First-principles data

Crystal, Symmetry, Case, Functional, Remark, Result
rhombohedral Al3La2Pt, R-3m, 1 GPa, r2SCAN meta-GGA, -, lowest ω_opt(Γ) (< 0 if imaginary) 84.23 1/cm
hexagonal ordered Mg0.5Cd1.5Pd, P6/mmm, -, HSE06 hybrid DFT, -, lowest ω_opt(Γ) (< 0 if imaginary) -43.21 1/cm
orthorhombic Al3AsPSb, C2221, -, PET-OMat-S+D3(BJ) (machine-learned potential), -, "lowest ω_opt(Γ) (< 0 if imaginary) 70.67 1/cm; directionally averaged lattice thermal conductivity κL at 300 K 26.14 W/(m K); isotopically pure lattice thermal conductivity κ_pure at 300 K, averaged over x, y and z 26.44 W/(m K)"
skippenite (Bi2Se2Te), -, +1.5% biaxial (0001) strain at constant perpendicular cell length, HSE06+D3(BJ), -, lowest ω_opt(Γ) (< 0 if imaginary) 44.27 1/cm
hexagonal tin monotelluride, P63/mmc, -, GGA-PBEsol, -, lowest ω_opt(Γ) (< 0 if imaginary) -27.70 1/cm
monoclinic ordered In2S2.5Te0.5, C2/m, -, GGA-PBEsol, -, lowest ω_opt(Γ) (< 0 if imaginary) -44.65 1/cm
tetragonal Ge2N2S, I4/mmm, -, SG4, -, lowest ω_opt(Γ) (< 0 if imaginary) -204.8 1/cm
orthorhombic AgAu3Ta6, Amm2, -, EAM (force field), doubtful: it relaxed to a cell whose proportions differ from the given one's by over 8%, lowest ω_opt(Γ) (< 0 if imaginary) 49.89 1/cm
monoclinic MgPt2Si2, C2/m, -, MACE-MPA-0 (machine-learned potential), -, lowest ω_opt(Γ) (< 0 if imaginary) 83.28 1/cm
monoclinic ordered In1.5Al0.5S3, Cm, -, rVV10, -, lowest ω_opt(Γ) (< 0 if imaginary) -41.01 1/cm
cubic Ru2SnZr, Fm-3m, +1% biaxial (001) strain at constant perpendicular cell length, r2SCAN meta-GGA, -, lowest ω_opt(Γ) (< 0 if imaginary) 177.2 1/cm
monoclinic K6OZn3, C2/m, -, GGA-PBEsol, -, lowest ω_opt(Γ) (< 0 if imaginary) 18.67 1/cm
HgSnSe2, P4/mmm, -, SevenNet-l3i5 (machine-learned potential), -, lowest ω_opt(Γ) (< 0 if imaginary) -55.88 1/cm
cubic BiIn4Sb3, P-43m, -, optB88-vdW, -, lowest ω_opt(Γ) (< 0 if imaginary) 21.89 1/cm
tetragonal As2In4NP, P-42m, -, DFT-LDA, -, lowest ω_opt(Γ) (< 0 if imaginary) 57.75 1/cm
α-CF4, C2/c, at 1 GPa, r²SCAN+D3(BJ), -, lowest ω_opt(Γ) (< 0 if imaginary) 48.40 1/cm
tetragonal Bi3CsZn4, P4/mmm, -, r2SCAN meta-GGA, -, lowest ω_opt(Γ) (< 0 if imaginary) -45.81 1/cm
rhombohedral Ga4HgSb4Te, R3m, -, GGA-PBEsol, -, lowest ω_opt(Γ) (< 0 if imaginary) 20.86 1/cm
monoclinic PtS3Se3Sn2, Cm, +2% (001) biaxial strain, r²SCAN+rVV10, -, lowest ω_opt(Γ) (< 0 if imaginary) 56.31 1/cm
triclinic ordered AgCdInTe0.5Se2.5, P1, -, GGA-PBEsol, -, lowest ω_opt(Γ) (< 0 if imaginary) 28.68 1/cm
trigonal C4SiTaTi2, P3m1, uniaxially strained by -0.8% along [0001], r2SCAN meta-GGA, -, lowest ω_opt(Γ) (< 0 if imaginary) 82.76 1/cm
Ga2AlP3, I-4m2, at 1.5 GPa, GGA-PBEsol, -, "lowest ω_opt(Γ) (< 0 if imaginary) 93.09 1/cm; directionally averaged lattice thermal conductivity κL at 300 K 47.11 W/(m K); lattice contribution to the thermal conductivity normal to the c axis at 300 K 50.13 W/(m K); isotopically pure lattice thermal conductivity κ_pure at 300 K, averaged over x, y and z 48.35 W/(m K)"
tetragonal oxygen, P42/mnm, -, HSE06+D3, doubtful: two programs disagree under rVV10, lowest ω_opt(Γ) (< 0 if imaginary) -37.16 1/cm
tetragonal Al4NP2Sb, P-4m2, -, HSE06 hybrid DFT, -, lowest ω_opt(Γ) (< 0 if imaginary) 69.93 1/cm
hexagonal B2Nb4SnTe, P-6m2, "uniaxial ε_[11-20] = +2.4%, ε⊥ = 0", MACE-MPA-0 (machine-learned potential), -, lowest ω_opt(Γ) (< 0 if imaginary) 73.83 1/cm
In3Ga2Al2P7, R3m, -, PET-OMat-S (machine-learned potential), -, lowest ω_opt(Γ) (< 0 if imaginary) 35.81 1/cm
Lu6AlGaN2, Fm-3m, -, GGA-PBEsol, -, lowest ω_opt(Γ) (< 0 if imaginary) 38.13 1/cm
monoclinic Ag2Al2Mg, C2/m, 3 GPa, GGA-PBEsol, -, lowest ω_opt(Γ) (< 0 if imaginary) 69.61 1/cm
triclinic Au2HPS4, P1, +2% (001) biaxial strain, GGA-PBEsol, -, lowest ω_opt(Γ) (< 0 if imaginary) 46.39 1/cm; mean high-frequency relative permittivity 6.038; mean long-wavelength refractive index 2.457
Mg2Sn4Te2SSe3, Cm, -, MACE-MPA-0 (machine-learned potential), -, lowest ω_opt(Γ) (< 0 if imaginary) 25.18 1/cm
rhombohedral ordered In0.2Al0.8N, R-3m, -0.8% (0001) biaxial strain, r2SCAN meta-GGA, -, "lowest ω_opt(Γ) (< 0 if imaginary) 122.7 1/cm; directionally averaged lattice thermal conductivity κL at 300 K 21.17 W/(m K); lattice contribution to the thermal conductivity normal to the c axis at 300 K 24.90 W/(m K); c-axis component of the lattice thermal conductivity tensor at 300 K 13.72 W/(m K); isotopically pure lattice thermal conductivity κ_pure at 300 K, averaged over x, y and z 21.20 W/(m K)"
NaLa2TaO6, P21/c, +1.5% shear strain between [010] and [100], CHGNet 0.3.0 (machine-learned potential), -, lowest ω_opt(Γ) (< 0 if imaginary) 48.13 1/cm